Within r2SCAN meta-GGA, TbCoGe2 [Cmcm, #63] is found to have a density of 8.61 g/cc, a decomposition energy (negative if stable) of -3 meV/atom and a total density of states (TDOS) at EF of 0.43 per eV per atom. The (01-11) surface of CaAlSiH [P3m1, #156] was studied in r2SCAN+rVV10 (remark: may be polar), where its surface energy per unit area equals 1.3 J/m². Within r2SCAN (on a learned potential's structures, which DFT didn't relax again where its forces were small, with any size correction from that potential's own relaxations), melilite-type Y2Be2SiO7 is found to have a migration energy of interstitial copper of 1.15 eV. Within r2SCAN meta-GGA, the (11-1) surface of Li2HfO3 [C2/c, #15] is found to have a surface energy per unit area of 1.2 J/m².